Computed values

With r2SCAN on HSE06 geometries, we obtain for Ba on Hf's site next to W on Hf's site in monoclinic HfO2 (P21/c) (charge +1, spin 1/2, about C1 symmetry, nucleus: Hf with 7 O at 2.00 to 2.79 Å, 2.79 Å from the atom with the most spin) (remark: a lower, rearranged state exists) a net spin on the atom (in its Voronoi cell) of -0.008 electrons.
Calculations on the vacancy–Bi complex (v_Si–Bi_Si) in silicon-I (charge -1, spin 1, about C3v symmetry, nucleus: Si with 3 Si at 2.34 Å and 1 Bi at 2.71 Å, 4.51 Å from the atom with the most spin, mean of 3 alike) with r2SCAN on HSE06 geometries yield a net spin on the atom (in its Voronoi cell) of 0.055 electrons.
Calculations on Mn on Si's site in 3C-SiC (F-43m) (3C polytype, charge +1, spin 1, about Td symmetry, nucleus: Si with 4 C at 1.88 to 1.89 Å, 5.35 Å from the atom with the most spin, mean of 12 alike) with DD-PBE0 on HSE06 geometries (remark: may be spin-contaminated) yield a net spin on the atom (in its Voronoi cell) of 0.000 electrons.
Calculations on Os at the Zr position (Os_Zr) in m-zirconia (charge -3, spin 1/2, about C1 symmetry, nucleus: Zr with 7 O at 2.05 to 2.36 Å, 3.65 Å from the atom with the most spin) with PBEsol on HSE06 geometries (remark: this charge is never the stable one) yield a net spin on the atom (in its Voronoi cell) of 0.007 electrons.
Calculations on Zn at the Y position (Zn_Y) in cubic yttrium oxide (Ia3̄, cubic) (charge +2, spin 3/2, on the Y site with 6 O at a mean 2.28 Å, about C3 symmetry, nucleus: Y with 6 O at 2.21 to 2.36 Å, 2.31 Å from the atom with the most spin, mean of 3 alike) with HSE06 (remark: a lower, rearranged state exists; the ground state is unsure) yield a net spin on the atom (in its Voronoi cell) of -0.008 electrons, a net s spin on the atom (in its PAW sphere) of -0.001 electrons, a net p spin on the atom (in its PAW sphere) of -0.005 electrons, a net d spin on the atom (in its PAW sphere) of -0.010 electrons and a net f spin on the atom (in its PAW sphere) of 0.001 electrons.
With r2SCAN on HSE06 geometries, we obtain for the F–Ca complex (F_O–Ca_Al) in alpha-alumina (R3̄c, rhombohedral) (charge +1, spin 1/2, about C1 symmetry, nucleus: F with 2 Al at 1.83 to 1.99 Å and 1 Ca at 2.10 Å, part of the defect, 5.73 Å from the atom with the most spin) a net spin on the atom (in its Voronoi cell) of 0.000 electrons.
Calculations on Si at the P position (Si_P) in zinc-blende gallium phosphide (F4̄3m, cubic) (charge 0, spin 1/2, about Cs symmetry, nucleus: Si with 4 Ga at 2.36 to 2.45 Å, part of the defect and with the most spin) with r2SCAN on HSE06 geometries (remark: probably depends on the cell's size; sensitive to the k-mesh) yield a net spin on the atom (in its Voronoi cell) of 0.166 electrons.
Calculations on the vacancy–Y complex (v_O–Y_Zr) in zircon-type ZrSiO₄ (charge 0, spin 1/2, about Cs symmetry, nucleus: Y with 7 O at 2.17 to 2.37 Å, part of the defect, 3.7 Å from the atom with the most spin) with r2SCAN on HSE06 geometries (remark: this charge is never the stable one) yield a net spin on the atom (in its Voronoi cell) of 0.061 electrons.
With HSE06, we obtain for a vacancy of P next to interstitial H in zinc-blende InP (F-43m) (charge +1, spin 1/2, about Cs symmetry, nucleus: P with 4 In at 2.54 to 2.56 Å, 2.56 Å from the atom with the most spin, mean of 2 alike) (remark: this charge is never the stable one) a net spin on the atom (in its Voronoi cell) of 0.075 electrons, a net s spin on the atom (in its PAW sphere) of 0.006 electrons, a net p spin on the atom (in its PAW sphere) of 0.034 electrons and a net d spin on the atom (in its PAW sphere) of 0.002 electrons.
With PBEsol on HSE06 geometries, we obtain for Rh at the Hf position (Rh_Hf) in HZO (HfZrO₄) (Pc, monoclinic) (polar orthorhombic phase, Hf and Zr in alternate (001) planes, charge -2, spin 1/2, about C1 symmetry, nucleus: Rh with 5 O at 2.08 to 2.26 Å, part of the defect and with the most spin) a net spin on the atom (in its Voronoi cell) of 0.763 electrons.
Calculations on Ni on Si's site in Si2N2O (Cmc21) (charge 0, spin 2, about C1 symmetry, nucleus: Si with 1 O at 1.61 Å and 3 N at 1.71 to 1.76 Å, 3.1 Å from the atom with the most spin) with r2SCAN on HSE06 geometries yield a net spin on the atom (in its Voronoi cell) of 0.004 electrons.
Calculations on S on O's site next to a vacancy of Ga in beta-Ga2O3 (C2/m) (charge 0, spin 1/2, on the Ga site with 4 O at a mean 1.84 Å and the O site with 3 Ga at a mean 1.87 Å, about C1 symmetry, nucleus: S with 1 O at 1.60 Å and 1 Ga at 2.30 Å, part of the defect and with the most spin) with r2SCAN on HSE06 geometries (remark: a lower, rearranged state exists) yield a net spin on the atom (in its Voronoi cell) of 0.533 electrons.
Calculations on Ga on As's site next to a vacancy of As in zinc-blende GaAs (F-43m) (charge +2, spin 1/2, about Cs symmetry, nucleus: Ga with 4 Ga at 2.35 to 2.46 Å, part of the defect and with the most spin) with HSE06 (remark: probably depends on the cell's size) yield a net spin on the atom (in its Voronoi cell) of 0.227 electrons, a net s spin on the atom (in its PAW sphere) of -0.002 electrons, a net p spin on the atom (in its PAW sphere) of 0.205 electrons and a net d spin on the atom (in its PAW sphere) of 0.011 electrons.
With DD-PBE0 on HSE06 geometries, we obtain for the H–La complex (Hᵢ–La_Hf) in zircon-type hafnium silicate (charge +1, spin 1/2, about C1 symmetry, nucleus: Si with 4 O at 1.60 to 1.65 Å, 1.65 Å from the atom with the most spin) (remark: the defect's images may have set the spin's place) a net spin on the atom (in its Voronoi cell) of -0.007 electrons.
Calculations on Ni on a lattice site (Ni_C) in cubic diamond (carbon) (charge 0, spin 1, about C3v symmetry, nucleus: C with 4 C at 1.52 to 1.55 Å, 2.47 Å from the atom with the most spin, mean of 3 alike) with r2SCAN on HSE06 geometries yield a net spin on the atom (in its Voronoi cell) of -0.005 electrons.
With DD-PBE0 on HSE06 geometries, we obtain for Au at the Ga position (Au_Ga) in wurtzite gallium nitride (charge 0, spin 1, about Cs symmetry, nucleus: Ga with 4 N at 1.93 to 1.95 Å, 3.32 Å from the atom with the most spin, mean of 2 alike) (remark: the ground state is unsure) a net spin on the atom (in its Voronoi cell) of 0.000 electrons.